## Ta6Nb [R-3]
PBEsol results
electronic DOS in a window of about ±0.4 eV centered on the Fermi energy: 1.319 states/eV per atom

## L12 VIr3, Ta incorporated on the vanadium sublattice (Ta_{V}), 1 in every 8 substituted
PBEsol results
a: 3.806 Å
average distance from the impurity site to the 12 nearest atoms: 2.723 Å
relative change in mean atomic volume: 0.968 %

## Zr2TaFe, slab model of the (110) surface, thickness t ≈ 9 Å
HSEsol results
calculated band gap Eg: 0.00 eV

## (100)-oriented MgMnSi surface [P4/nmm], d_slab = 7.6 Å
HSE06 results
remark: doubtful: the result may owe much to the strain of another method's geometry
maximum local spin moment: 3.730 Bohr magnetons